{"formula": "pristine monoclinic HfO2(001)", "case": "surface O atom (bonded to 2 Hf, and to Al of the adsorbate; 0.1 Å above the adsorbate-free surface's top heavy atom) beside intact adsorbed AlMe2Cl, surface concentration Γ = 0.95 nm⁻²", "xc": "r²SCAN on r²SCAN+rVV10 geometries", "remark": "the surface is metastable, as it has a lower form; a bond of the surface opens", "Bader charge of O (ground state) [e]": -1.45, "Bader charge of O (with the core hole, counting its charge) [e]": -0.86}
{"formula": "A-lanthanum oxide", "case": "Bi dopant on a La site, charge -2, atom: O with 1 Bi at 2.48 Å and 5 La at 2.54 to 2.77 Å, 2.5 Å from the defect", "xc": "r²SCAN", "remark": "metastable, as the same atoms form a lower defect", "Bader charge of O (ground state) [e]": -1.39, "change in the Bader charge of O (from the perfect crystal) [e]": 0.05}